one Li atom on free-standing graphene with a four-atom vacancy (one C plus its three nearest neighbours removed) whose 6 rim atoms each carry one H | RPBE on r2SCAN+rVV10 geometries (remark: not checked against measurements) | through-sheet diffusion barrier from where the atom lands 0.57 eV
lone W atom on free-standing graphene with a single C vacancy, strained by +6% biaxially | HSE06+rVV10 on r2SCAN+rVV10 geometries (remark: not checked against measurements; leaving the opening costs more) | through-sheet diffusion barrier from where the atom lands 1.44 eV
Cs adatom on free-standing N-doped monovacancy graphene, with the 3 atoms around the C vacancy replaced by N | r2SCAN+rVV10 (remark: not checked against measurements; assumes that the spin changes freely) | through-sheet diffusion barrier from where the atom lands 11.51 eV
one Ir atom on free-standing monolayer h-BN with a 21.8° tilt boundary of pentagons and heptagons, with B-B bonds | RPBE on r2SCAN+rVV10 geometries (remark: not checked against measurements) | activation energy for passing through the sheet from above, starting from the landing site 2.66 eV | crossing barrier from the lower face to the upper face, with the landed adatom as initial state 2.66 eV
Y adatom on freestanding 1T-PtSe$_2$ (monolayer) with an isolated Pt vacancy | r2SCAN+rVV10 (remark: not checked against measurements; may not be converged; the atom pulls one of the sheet's from its place; a trap on the path costs more to leave; leaving the opening costs more) | activation energy for passing through the sheet from above, starting from the landing site 3.96 eV | crossing barrier from the lower face to the upper face, with the landed adatom as initial state 1.32 eV
Mo (single atom) / free-standing 1L h-BN with one V_B | HSE06+rVV10 on r2SCAN+rVV10 geometries (remark: not checked against measurements; leaving the opening costs more) | through-sheet diffusion barrier from where the atom lands 2.19 eV
Co adatom on a free-standing GaSe monolayer containing a single top-layer Se vacancy | r2SCAN+rVV10 (remark: not checked against measurements; a trap on the path costs more to leave; from below, a trap on the path costs more to leave; leaving the opening costs more) | activation energy for passing through the sheet from above, starting from the landing site 1.26 eV | crossing barrier from the lower face to the upper face, with the landed adatom as initial state 0.03 eV
Sc single atom on pristine 1T-phase ZrS$_2$ monolayer, free-standing | HSE06+rVV10 on r2SCAN+rVV10 geometries (remark: not checked against measurements; assumes that the spin changes freely) | through-sheet diffusion barrier from where the atom lands 2.79 eV
Ta adatom on freestanding 1T-PtSe$_2$ (monolayer) with an isolated Pt vacancy | RPBE on r2SCAN+rVV10 geometries (remark: not checked against measurements; may not be converged; the atom pulls one of the sheet's from its place; from below, a trap on the path costs more to leave) | activation energy for passing through the sheet from above, starting from the landing site 3.53 eV | crossing barrier from the lower face to the upper face, with the landed adatom as initial state 1.08 eV
Ag adatom on a free-standing InSe monolayer containing a single top-layer Se vacancy | HSE06+rVV10 on r2SCAN+rVV10 geometries (remark: not checked against measurements) | activation energy for passing through the sheet from above, starting from the landing site 1.35 eV | crossing barrier from the lower face to the upper face, with the landed adatom as initial state 0.75 eV
Mo adatom on freestanding perfect graphene, biaxially stretched by 4% | r2SCAN+rVV10 (remark: not checked against measurements; assumes that the spin changes freely) | through-sheet diffusion barrier from where the atom lands 5.05 eV
one Nb atom on freestanding graphene containing a 55-77 Stone-Wales defect | HSE06+rVV10 on r2SCAN+rVV10 geometries (remark: not checked against measurements) | through-sheet diffusion barrier from where the atom lands 3.74 eV
atomic Si (one atom) on free-standing graphene with a single-ring hexavacancy lined by 6 N atoms in place of its rim carbons | r2SCAN+rVV10 (remark: r2SCAN+rVV10 missed the one such barrier measured; the atom falls into the opening, which then holds it) | permeation barrier across the sheet relative to the landing site 0.00 eV
isolated Bi atom on substrate-free 1H-WS$_2$ single layer with a same-side S vacancy pair on nearest-neighbour sites of the upper face | rev-vdW-DF2 on r2SCAN+rVV10 geometries (remark: not checked against measurements) | activation energy for passing through the sheet from above, starting from the landing site 7.71 eV | crossing barrier from the lower face to the upper face, with the landed adatom as initial state 5.10 eV
single V atom on S-deficient freestanding monolayer 1H-WS$_2$, one S atom removed from the top surface | r2SCAN+rVV10 (remark: not checked against measurements; from below, a trap on the path costs more to leave) | activation energy for passing through the sheet from above, starting from the landing site 4.37 eV | crossing barrier from the lower face to the upper face, with the landed adatom as initial state 2.72 eV
lone bismuth adatom on suspended monolayer 1H-MoSe$_2$ with a molybdenum monovacancy | HSE06+rVV10 on r2SCAN+rVV10 geometries (remark: not checked against measurements; a trap on the path costs more to leave; assumes that the spin changes freely; leaving the opening costs more) | through-sheet diffusion barrier from where the atom lands 1.22 eV
one Pd atom on free-standing monolayer 1H-WSe2 with two neighbouring empty Se columns | r2SCAN+rVV10 (remark: not checked against measurements; leaving the opening costs more) | through-sheet diffusion barrier from where the atom lands 1.40 eV
one Ru atom on free-standing pristine monolayer 1H-WS2 | rev-vdW-DF2 on r2SCAN+rVV10 geometries (remark: not checked against measurements; assumes that the spin changes freely) | through-sheet diffusion barrier from where the atom lands 3.89 eV
Co single atom on pristine 1T-phase ZrS$_2$ monolayer, free-standing | rev-vdW-DF2 on r2SCAN+rVV10 geometries (remark: not checked against measurements; assumes that the spin changes freely) | through-sheet diffusion barrier from where the atom lands 1.81 eV
single W atom on a free-standing 1H-MoS$_2$ sheet one layer thick, with one S vacancy on its upper face, stretched 6% biaxially | r2SCAN+rVV10 (remark: not checked against measurements) | activation energy for passing through the sheet from above, starting from the landing site 1.20 eV | crossing barrier from the lower face to the upper face, with the landed adatom as initial state 1.20 eV
one Bi atom on free-standing monolayer 1H-MoS2 with two neighbouring S vacancies in the upper face | r2SCAN+rVV10 (remark: not checked against measurements) | activation energy for passing through the sheet from above, starting from the landing site 6.79 eV | crossing barrier from the lower face to the upper face, with the landed adatom as initial state 4.43 eV
one Li atom on a free-standing trigonal-prismatic (1H) WSe$_2$ monolayer with two adjacent Se top-bottom pairs missing | RPBE on r2SCAN+rVV10 geometries (remark: not checked against measurements; assumes that the spin changes freely) | through-sheet diffusion barrier from where the atom lands 1.31 eV
single Fe atom on free-standing ML 1H-MoSe$_2$ with one empty Se column | rev-vdW-DF2 on r2SCAN+rVV10 geometries (remark: not checked against measurements; assumes that the spin changes freely; leaving the opening costs more) | through-sheet diffusion barrier from where the atom lands 1.27 eV
Mn/h-BN free-standing monolayer with a pentagon-heptagon grain boundary, tilt angle 21.8°, homoelemental N-N bonds (one Mn atom) | rev-vdW-DF2 on r2SCAN+rVV10 geometries (remark: not checked against measurements; a trap on the path costs more to leave; from below, a trap on the path costs more to leave) | activation energy for passing through the sheet from above, starting from the landing site 0.97 eV | crossing barrier from the lower face to the upper face, with the landed adatom as initial state 0.91 eV